Simulation summary

tetragonal Fe-Co-Ni compound Fe2CoNi [P4/mmm, #123], (110) surface, 4.1 Å film
functional: PBE
mean density of states in a window of roughly ±0.2 eV centred on EF: 0.759 states/eV per atom
maximum atom-resolved spin moment: 2.927 μB

B2 CoFe [Pm-3m]
functional: PBEsol
remark: doubtful
mean density of states in a window of roughly ±0.2 eV centred on EF: 0.762 states/eV per atom

Zr2Sn2SSe7 [Cm], sheet, 2 layers
functional: r2SCAN+rVV10
mean density of states in a window of roughly ±0.2 eV centred on EF: 0.128 states/eV per atom

tetragonal LaNiBN [P4/nmm, #129]
functional: PBE
mean density of states in a window of roughly ±0.2 eV centred on EF: 0.394 states/eV per atom

3R-niobium diselenide
functional: LDA
mean density of states in a window of roughly ±0.2 eV centred on EF: 0.853 states/eV per atom
mean magnitude of the group velocity on the Fermi surface: 2.702 10⁵ m/s

RuCuAl4 [I422], (100) surface, 12.0 Å film
functional: vdW-DF-cx
mean density of states in a window of roughly ±0.2 eV centred on EF: 0.515 states/eV per atom

fluorite-type CoSi2 [Fm-3m], (111) surface, 12.3 Å film
functional: PBE
mean density of states in a window of roughly ±0.2 eV centred on EF: 0.514 states/eV per atom

orthorhombic cobalt platinum silicide (CoPtSi2) [Pmn2_1, #31], (100) surface, 5.1 Å film
functional: PW91
mean density of states in a window of roughly ±0.2 eV centred on EF: 0.507 states/eV per atom

face-centered cubic cadmium metal, (001) surface, 11.3 Å film
functional: revPBE+D3(BJ)
remark: doubtful
mean density of states in a window of roughly ±0.2 eV centred on EF: 0.431 states/eV per atom

D019 Zr3Al, (0001) surface, 7.5 Å film
functional: WC
mean density of states in a window of roughly ±0.2 eV centred on EF: 1.796 states/eV per atom

NaCl-type lutetium bismuthide, (001) surface, 15.3 Å film
functional: LDA
mean density of states in a window of roughly ±0.2 eV centred on EF: 0.154 states/eV per atom

orthorhombic ordered Zr0.5Ti0.5Si2 [Amm2, #38], (010) surface, 7.2 Å film
functional: LDA
mean density of states in a window of roughly ±0.2 eV centred on EF: 0.636 states/eV per atom

rhombohedral Au-In-Sn compound AuInSn [R-3m, #166], (11-20) surface, 9.3 Å film
functional: PBE
remark: doubtful
mean density of states in a window of roughly ±0.2 eV centred on EF: 0.321 states/eV per atom

orthorhombic cobalt nickel silicide (CoNiSi2) [Pmc2_1, #26]
functional: LDA
mean density of states in a window of roughly ±0.2 eV centred on EF: 0.344 states/eV per atom

hexagonal TiSSe [P6_3mc, #186], atomically thin sheet, 3 layers
functional: optB88-vdW
mean density of states in a window of roughly ±0.2 eV centred on EF: 0.190 states/eV per atom

orthorhombic titanium nickel sulfide (TiNiS2) [Imm2, #44], (010) surface, 5.6 Å film
functional: PBEsol
mean density of states in a window of roughly ±0.2 eV centred on EF: 1.103 states/eV per atom

Co-Al compound CoAl6, film with its surfaces parallel to the (100) planes, about 9 Å thick ({310} on the underlying cubic axes)
functional: PBE
mean density of states in a window of roughly ±0.2 eV centred on EF: 0.471 states/eV per atom

hcp nickel, (0001) surface, 8.0 Å film
functional: WC
mean density of states in a window of roughly ±0.2 eV centred on EF: 1.976 states/eV per atom
spin polarization near the Fermi level: -82.41 %
maximum atom-resolved spin moment: 0.695 μB

cubic iron [Fm-3m, #225]
functional: r2SCAN
remark: doubtful
mean density of states in a window of roughly ±0.2 eV centred on EF: 1.540 states/eV per atom
mean magnitude of the group velocity on the Fermi surface: 3.879 10⁵ m/s

antifluorite diberyllium boride, (111) surface, 7.9 Å film
functional: RPBE
mean density of states in a window of roughly ±0.2 eV centred on EF: 0.160 states/eV per atom

orthorhombic NbPS [Immm, #71]
functional: PBEsol
mean density of states in a window of roughly ±0.2 eV centred on EF: 0.602 states/eV per atom

FeB-type titanium monosilicide [Pnma, #62], (001) surface, 12.5 Å film
functional: WC
mean density of states in a window of roughly ±0.2 eV centred on EF: 0.800 states/eV per atom

tetragonal ordered Zr0.5Ti0.5Cu [P4/mmm, #123]
functional: PBEsol
mean density of states in a window of roughly ±0.2 eV centred on EF: 1.502 states/eV per atom
mean magnitude of the group velocity on the Fermi surface: 1.999 10⁵ m/s
maximum atom-resolved spin moment: 0.037 μB

LaFe2Ge2 [I4/mmm], (101) surface, 3.8 Å film
functional: PBEsol
remark: doubtful
mean density of states in a window of roughly ±0.2 eV centred on EF: 1.234 states/eV per atom